Calculated properties

compound & system & method & remark & result \\
\hline
polar orthorhombic ZrO$_{2}$ (space group Pca2_1) with 3.12% of the cations replaced by Nb and 1.56% of the anions replaced by N & stress-free, one quasi-random Zr31NbO63N cell, lowest unconstrained path found for polarization reversal in 32 formula units & PBEsol & not checked against measurements; its saddle is one of uniform reversal & ΔE$_{sw}$ (switching barrier) 38.7 meV per formula unit \\
Gd-doped polar orthorhombic ZrO$_{2}$ (Pca2₁) with Gd on 6.25% of cation sites and charge-compensating vacancies on 1.56% of O sites & (001) film at +1% biaxial strain, one quasi-random Zr30Gd2O63 cell, uniform polarization reversal with the polar and spacer layers swapping roles & LDA & not checked against measurements & ΔE$_{sw}$ (switching barrier) 20.8 meV per formula unit; end-point energy difference of the switching path (final minus initial) at fixed dopant arrangement 5.3 meV per formula unit; half the switched polarization along c 47.0 μC cm⁻² \\
wurtzite-structure GaN with 41.7% of its cation sites occupied by Sc & stress-free, one quasi-random Ga28Sc20N48 cell, uniform polarization reversal through the layered hexagonal structure & PBEsol & not checked against measurements & ΔE$_{sw}$ (switching barrier) 119.0 meV per formula unit; end-point energy difference of the switching path (final minus initial) at fixed dopant arrangement -1.3 meV per formula unit \\
wurtzite-structure AlN with 41.7% of its cation sites occupied by Sc & (0001) film at -1% biaxial strain, one quasi-random Al28Sc20N48 cell, uniform polarization reversal through the layered hexagonal structure & r2SCAN & not checked against measurements & ΔE$_{sw}$ (switching barrier) 254.7 meV per formula unit; end-point energy difference of the switching path (final minus initial) at fixed dopant arrangement -2.6 meV per formula unit \\
wurtzite-structure GaN with 16.7% of its cation sites occupied by Sc & (0001) film at +2% biaxial strain, one quasi-random Ga40Sc8N48 cell, uniform polarization reversal through the layered hexagonal structure & r2SCAN & not checked against measurements & ΔE$_{sw}$ (switching barrier) 350.0 meV per formula unit; end-point energy difference of the switching path (final minus initial) at fixed dopant arrangement 0.1 meV per formula unit \\
Ge-doped polar orthorhombic Hf$_{0.5}$Zr$_{0.5}$O$_{2}$ (Pca2₁) with Ge on 6.25% of cation sites & stress-free, one quasi-random Hf15Zr15Ge2O64 cell, uniform polarization reversal with oxygen crossing the cation planes, through Pbcm & r2SCAN & not checked against measurements & ΔE$_{sw}$ (switching barrier) 176.3 meV per formula unit; end-point energy difference of the switching path (final minus initial) at fixed dopant arrangement 0.1 meV per formula unit; half the switched polarization along c 79.2 μC cm⁻² \\
Ti-doped polar orthorhombic ZrO$_{2}$ (Pca2₁) with Ti on 6.25% of cation sites & (001) film at +1% biaxial strain, one quasi-random Zr30Ti2O64 cell, uniform polarization reversal through the tetragonal structure & HSE06 on r²SCAN+rVV10 geometries & not checked against measurements; the tetragonal structure is distorted & ΔE$_{sw}$ (switching barrier) 18.6 meV per formula unit \\
Sc-doped polar orthorhombic ZrO$_{2}$ (Pca2₁) with Sc on 6.25% of cation sites and charge-compensating vacancies on 1.56% of O sites & (111) film at +3% biaxial strain, one quasi-random Zr30Sc2O63 cell, uniform polarization reversal through the tetragonal structure & LDA & not checked against measurements; the polar phase is strongly distorted; probably an upper bound; the tetragonal structure is distorted & ΔE$_{sw}$ (switching barrier) 19.3 meV per formula unit \\
wurtzite AlN with Zn on 25% of the cation sites and Zr on 25% of the cation sites & stress-free, one quasi-random Al24Zn12Zr12N48 cell, lowest unconstrained path found for polarization reversal in 48 formula units & HSE06 on r²SCAN+rVV10 geometries & not checked against measurements & ΔE$_{sw}$ (switching barrier) 54.2 meV per formula unit \\
Er-doped polar orthorhombic Hf$_{0.5}$Zr$_{0.5}$O$_{2}$ (Pca2₁) with Er on 6.25% of cation sites and charge-compensating vacancies on 1.56% of O sites & stress-free, one quasi-random Hf15Zr15Er2O63 cell, lowest unconstrained path found for polarization reversal in 32 formula units & LDA & not checked against measurements & ΔE$_{sw}$ (switching barrier) 34.0 meV per formula unit \\
polar orthorhombic (Pca21) ZrO2 with Ce on 12.5% of the cation sites, with the dopants filling adjacent cation planes in turn, normal to the polar phase's c axis & stress-free, Zr28Ce4O64 cell, uniform polarization reversal with oxygen crossing the cation planes, through Pbcm & PBEsol & not checked against measurements & ΔE$_{sw}$ (switching barrier) 136.1 meV per formula unit; end-point energy difference of the switching path (final minus initial) at fixed dopant arrangement -0.1 meV per formula unit; half the switched polarization along c 71.6 μC cm⁻² \\
HfO$_{2}$ (polar orthorhombic, No. 29) doped with La and Ta on 3.12% and 3.12% of the cation sites respectively & stress-free, one quasi-random Hf30LaTaO64 cell, uniform polarization reversal with the polar and spacer layers swapping roles & LDA & not checked against measurements; another path to the same state is lower & ΔE$_{sw}$ (switching barrier) 120.6 meV per formula unit \\
Ca-doped polar orthorhombic ZrO$_{2}$ (Pca2₁) with Ca on 3.12% of cation sites and charge-compensating vacancies on 1.56% of O sites & (001) film at -1% biaxial strain, one quasi-random Zr31CaO63 cell, lowest unconstrained path found for polarization reversal in 32 formula units & r2SCAN & not checked against measurements & ΔE$_{sw}$ (switching barrier) 27.8 meV per formula unit \\
polar orthorhombic (Pca21) HfO2 with Al on 6.25% of the cation sites and compensating vacancies on 1.56% of the O sites & (111) film at -2% biaxial strain, one quasi-random Hf30Al2O63 cell, uniform polarization reversal with oxygen crossing the cation planes, through Pbcm & r2SCAN & not checked against measurements; the polar phase is strongly distorted & ΔE$_{sw}$ (switching barrier) 154.0 meV per formula unit; end-point energy difference of the switching path (final minus initial) at fixed dopant arrangement 13.9 meV per formula unit; half the switched polarization along c 77.6 μC cm⁻² \\
wurtzite-structure GaN with 33.3% of its cation sites occupied by Lu & stress-free, one quasi-random Ga32Lu16N48 cell, uniform polarization reversal through the layered hexagonal structure & HSE06 on r²SCAN+rVV10 geometries & not checked against measurements & ΔE$_{sw}$ (switching barrier) 246.6 meV per formula unit \\
Ba-doped polar orthorhombic HfO$_{2}$ (Pca2₁) with Ba on 3.12% of cation sites and charge-compensating vacancies on 1.56% of O sites & (111) film at +3% biaxial strain, one quasi-random Hf31BaO63 cell, uniform polarization reversal with oxygen crossing the cation planes, through Pbcm & LDA & not checked against measurements & ΔE$_{sw}$ (switching barrier) 173.9 meV per formula unit; end-point energy difference of the switching path (final minus initial) at fixed dopant arrangement 1.9 meV per formula unit; half the switched polarization along c 71.1 μC cm⁻² \\
wurtzite-structure GaN with 50% of its cation sites occupied by In & stress-free, one quasi-random Ga24In24N48 cell, lowest unconstrained path found for polarization reversal in 48 formula units & HSE06 on r²SCAN+rVV10 geometries & not checked against measurements & ΔE$_{sw}$ (switching barrier) 92.6 meV per formula unit \\
Ge-doped polar orthorhombic ZrO$_{2}$ (Pca2₁) with Ge on 6.25% of cation sites & (001) film at -2% biaxial strain, one quasi-random Zr30Ge2O64 cell, uniform polarization reversal with the polar and spacer layers swapping roles & LDA & not checked against measurements & ΔE$_{sw}$ (switching barrier) 17.2 meV per formula unit; end-point energy difference of the switching path (final minus initial) at fixed dopant arrangement 0.0 meV per formula unit; half the switched polarization along c 53.6 μC cm⁻² \\
polar orthorhombic (Pca21) HfO2 with Ca on 3.12% of the cation sites and compensating vacancies on 1.56% of the O sites & (111) film at -2% biaxial strain, one quasi-random Hf31CaO63 cell, uniform polarization reversal with oxygen crossing the cation planes, through Pbcm & PBEsol & not checked against measurements & ΔE$_{sw}$ (switching barrier) 149.6 meV per formula unit; end-point energy difference of the switching path (final minus initial) at fixed dopant arrangement 0.4 meV per formula unit; half the switched polarization along c 64.9 μC cm⁻² \\
wurtzite Al0.83Sc0.17N with Lu on 16.7% of the cation sites & stress-free, one quasi-random Al32Sc8Lu8N48 cell, lowest unconstrained path found for polarization reversal in 48 formula units & HSE06 on r²SCAN+rVV10 geometries & not checked against measurements & ΔE$_{sw}$ (switching barrier) 53.2 meV per formula unit \\
noncentrosymmetric orthorhombic Pca2₁ polymorph of Hf$_{0.5}$Zr$_{0.5}$O$_{2}$ & (001) film at +2% biaxial strain, one quasi-random Hf16Zr16O64 cell, lowest unconstrained path found for polarization reversal in 32 formula units & r2SCAN & not checked against measurements; the path passes a structure below both polar states; its saddle is one of uniform reversal & ΔE$_{sw}$ (switching barrier) 12.5 meV per formula unit \\
La-doped polar orthorhombic Hf$_{0.5}$Zr$_{0.5}$O$_{2}$ (Pca2₁) with La on 6.25% of cation sites and charge-compensating vacancies on 1.56% of O sites & (001) film at +2% biaxial strain, one quasi-random Hf15Zr15La2O63 cell, lowest unconstrained path found for polarization reversal in 32 formula units & LDA & not checked against measurements & ΔE$_{sw}$ (switching barrier) 33.3 meV per formula unit \\
Al-doped ferroelectric orthorhombic HfO$_{2}$ (Pca2_1) with 12.5% of the cations substituted, the dopants clustered on neighboring sites and charge-compensating vacancies on 3.12% of the O sites & stress-free, Hf28Al4O62 cell, lowest unconstrained path found for polarization reversal in 32 formula units & LDA & not checked against measurements & ΔE$_{sw}$ (switching barrier) 49.6 meV per formula unit \\
wurtzite-structure Ga$_{0.75}$Sc$_{0.25}$N with 25% of its cation sites occupied by Al & stress-free, one quasi-random Ga24Sc12Al12N48 cell, uniform polarization reversal through the layered hexagonal structure & HSE06 on r²SCAN+rVV10 geometries & not checked against measurements & ΔE$_{sw}$ (switching barrier) 228.3 meV per formula unit \\